Within DFT-PBEsol, GeSi3 (space group P3m1) (at 2 GPa) is found to have a lowest Γ-point phonon frequency excluding acoustic modes (imaginary reported as negative) of 74.97 cm-1.
Within PBE+D3, In3Al2As4Bi (space group R3m) is found to have a volume of 28.5 Å3/atom.